compound; case; functional; remark; result
cleavage of hydrogen from surface-bound CH3NCH2, with CH3NCH and H both staying adsorbed, on TaSi2(10-12) terminated by silicon; -; rev-vdW-DF2; this method missed its lab check; "activation barrier from the adsorbed reactant 0.79 eV; energy of the transition state relative to the gas-phase reactant -1.15 eV"
reaction Mo((CH3)3CN)2* → Mo((CH3)3CN)* + (CH3)3CN* on Si-terminated tetragonal MoSi2(112); -; rev-vdW-DF2; "this method missed its lab check; the saddle has no imaginary mode on a rigid slab; a much lower path may exist"; activation barrier from the adsorbed reactant 1.24 eV
reaction Ru(cymene)(chd)* → Ru(cyclo[C(C(CH3)2)CHCHC(CH3)CHCH])(chd)* + H* on Ru(0001) precovered with 10.1 H per nm²; 1.59 nm² cell, chd: 1,3-cyclohexadiene, cymene: p-cymene; r2SCAN+rVV10//rev-vdW-DF2; "the same calculation in rev-vdW-DF2 missed its lab check on clean surfaces' barriers; the search may have missed a lower arrangement of the layer"; "activation barrier from the adsorbed reactant 0.32 eV; energy of the transition state less that on the clean surface, both relative to the gas 0.52 eV"
the reaction SiF3* → SiF2* + F* on Ni/Si-terminated NiSi(010) (axes b < a < c); -; r2SCAN+rVV10//rev-vdW-DF2; the same calculation in rev-vdW-DF2 missed its lab check; activation barrier from the adsorbed reactant 0.43 eV
cleavage of iodine from surface-bound MoI3, with MoI2 and I both staying adsorbed, on Mo3Si(110) terminated by silicon; -; r2SCAN+rVV10//rev-vdW-DF2; the same calculation in rev-vdW-DF2 missed its lab check; activation barrier from the adsorbed reactant 0.29 eV
reaction AlH(iPr-amd)* → AlH* + iPr-amd* on Co(0001); iPr-amd: N,N'-diisopropylacetamidinate; optB88-vdW//rev-vdW-DF2; the same calculation in rev-vdW-DF2 missed its lab check; activation barrier from the adsorbed reactant 0.48 eV
the reaction AlHI* → AlI* + H* on Al/Ir-terminated IrAl(110); -; r2SCAN+rVV10//rev-vdW-DF2; "the same calculation in rev-vdW-DF2 missed its lab check; a bond is so stretched that an adsorbate may be little more than its pieces"; activation barrier from the adsorbed reactant 0.14 eV
Ta(NH2)Cl4* → Ta(NH)Cl4* + H* on the N-terminated ε-TaN(10-11) surface; -; optB88-vdW//rev-vdW-DF2; "the same calculation in rev-vdW-DF2 missed its lab check; a bond is so stretched that an adsorbate may be little more than its pieces; a lower path, on which other bonds change too, may exist; the barrier may be far too high, as the path may not begin at the reactant's lowest pose"; activation barrier from the adsorbed reactant 1.46 eV
reaction Ti(cyclo[CCHCHCHCH])(N(CH3)2)3* → Ti(N(CH3)2)3* + cyclo[CCHCHCHCH]* on Si-terminated C49-TiSi2(021) (axes a < c < b); -; rev-vdW-DF2; this method missed its lab check; activation barrier from the adsorbed reactant 0.85 eV
the reaction CHOH* → CH* + OH* on Mo/N-terminated β-Mo2N(001); -; rev-vdW-DF2; "this method missed its lab check; the program warned about an electronic state; the saddle has no imaginary mode on a rigid slab"; activation barrier from the adsorbed reactant 0.19 eV
the reaction MeCpH* → (MeCp)* + H* on Rh(211); MeCpH: 1-methylcyclopentadiene; optB88-vdW//rev-vdW-DF2; the same calculation in rev-vdW-DF2 missed its lab check; "activation barrier from the adsorbed reactant 0.72 eV; energy of the transition state relative to the gas-phase reactant -2.11 eV"
CH3NH2(a) → CH3(a) + NH2(a), TiN(100), N/Ti termination; -; r2SCAN+rVV10//rev-vdW-DF2; the same calculation in rev-vdW-DF2 missed its lab check; "activation barrier from the adsorbed reactant 1.99 eV; energy of the transition state relative to the gas-phase reactant 0.87 eV"
reaction NbH3(cyclo[CCHCHCHCH])(Cp)* → NbH3(Cp)* + cyclo[CCHCHCHCH]* on Si-terminated NbSi2(10-12); -; rev-vdW-DF2; this method missed its lab check; activation barrier from the adsorbed reactant 1.20 eV
CNH* dissociation into NH* and C* on W(110); -; RPBE//rev-vdW-DF2; -; activation barrier from the adsorbed reactant 0.93 eV
the reaction SiH2OC(CH3)(CHC(CH3)(O))* → SiHOC(CH3)(CHC(CH3)(O))* + H* on Co/Si-terminated CoSi2(110); -; optB88-vdW//rev-vdW-DF2; the same calculation in rev-vdW-DF2 missed its lab check; activation barrier from the adsorbed reactant 0.16 eV
elementary step CHCHCHCHCHO* + * → CHCHCCHCHO* + H* on Cu(111); -; RPBE//rev-vdW-DF2; -; activation barrier from the adsorbed reactant 1.02 eV
CH2CHCHC* → CHCHCHC* + H* on Al/Rh-terminated RhAl(110); -; r2SCAN+rVV10//rev-vdW-DF2; the same calculation in rev-vdW-DF2 missed its lab check; activation barrier from the adsorbed reactant 0.79 eV
cleavage of bromine from surface-bound AlBrI3, with AlI3 and Br both staying adsorbed, on Al3Ti(110) terminated by aluminum; -; rev-vdW-DF2; this method missed its lab check; activation barrier from the adsorbed reactant 0.91 eV
reaction Hacac* → acac* + H* on Al-terminated θ-CuAl2(001); Hacac: acetylacetone (enol), acac: acetylacetonate; r2SCAN+rVV10//rev-vdW-DF2; the same calculation in rev-vdW-DF2 missed its lab check; "activation barrier from the adsorbed reactant 0.08 eV; energy of the transition state relative to the gas-phase reactant -2.02 eV"
H elimination from cyclo[C(CH3)CH2CH2CH2CH]* to give cyclo[C(CH3)CH2CH2CHCH]* + H* on the Si-terminated (011) face of PtSi (b < a < c); -; optB88-vdW//rev-vdW-DF2; "the same calculation in rev-vdW-DF2 missed its lab check; the saddle is mainly another motion than the bond's breaking"; "activation barrier from the adsorbed reactant 1.15 eV; energy of the transition state relative to the gas-phase reactant -0.66 eV"
dissociation of adsorbed C2H2 into 2 adsorbed CH on the Al/Ni-terminated NiAl(110) surface; -; RPBE//rev-vdW-DF2; -; "activation barrier from the adsorbed reactant 1.54 eV; energy of the transition state relative to the gas-phase reactant 0.07 eV"
elementary step CH3C(O)2CHC(CH)O* + * → CH3C(O)2CHC(C)O* + H* on Mo(110); -; RPBE//rev-vdW-DF2; -; activation barrier from the adsorbed reactant 1.00 eV
fragmentation of surface-bound OH into adsorbed H and O atoms on the Ni-terminated (100) facet of δ-Ni2Si (Miller indices for b < a < c); -; rev-vdW-DF2; this method missed its lab check; activation barrier from the adsorbed reactant 1.19 eV
cleavage of hydrogen from surface-bound CH2C(C)CH2, with CH2C(C)CH and H both staying adsorbed, on RuAl(100) terminated by aluminum; -; rev-vdW-DF2; this method missed its lab check; activation barrier from the adsorbed reactant 1.87 eV
elementary step CHCH(O)CHC* + * → CCHCH(C)O* + H* on Ir(111); -; r2SCAN+rVV10//rev-vdW-DF2; the same calculation in rev-vdW-DF2 missed its lab check; activation barrier from the adsorbed reactant 0.52 eV
dissociation of adsorbed N2H4 into 2 adsorbed NH2 on the Hf/N-terminated HfN(100) surface; -; rev-vdW-DF2; "this method missed its lab check; the program warned about an electronic state"; "activation barrier from the adsorbed reactant 0.23 eV; energy of the transition state relative to the gas-phase reactant -1.21 eV"
reaction Rh(CH3C(O)CHC(CH2)O)(acac)2* → Rh(acac)2* + CH3C(O)CHC(CH2)O* on Si-terminated MnP-type RhSi(011) (axes b < a < c); acac: acetylacetonate; optB88-vdW//rev-vdW-DF2; "the same calculation in rev-vdW-DF2 missed its lab check; the barrier may be too low, as DFT didn't follow the whole path; the saddle is mainly another motion than the bond's breaking"; activation barrier from the adsorbed reactant 1.20 eV
elementary step CH3N* + * → CH3* + N* on Ni(111); -; optB88-vdW//rev-vdW-DF2; the same calculation in rev-vdW-DF2 missed its lab check; activation barrier from the adsorbed reactant 1.65 eV
reaction AlH(N(CH3)3)* → Al(N(CH3)3)* + H* on Al-terminated Al3Ta(110); -; r2SCAN+rVV10//rev-vdW-DF2; "the same calculation in rev-vdW-DF2 missed its lab check; the saddle has no imaginary mode on a rigid slab; the top lies below the separated reactants or products"; activation barrier from the adsorbed reactant 0.57 eV
SiH3OCH(CH2N(CH3)2)(CH3)* → dmap* + SiH3* on Si-terminated NiSi2(111); dmap: 1-dimethylamino-2-propoxide; rev-vdW-DF2; "this method missed its lab check; it probably has a faster way to split"; "activation barrier from the adsorbed reactant 0.48 eV; energy of the transition state relative to the gas-phase reactant -0.42 eV"
dissociation AlH2(acac)* → AlH2* + acac* on the Al/Sc-terminated Al3Sc(111) surface; acac: acetylacetonate; rev-vdW-DF2; this method missed its lab check; "activation barrier from the adsorbed reactant 0.31 eV; energy of the transition state relative to the gas-phase reactant -1.46 eV"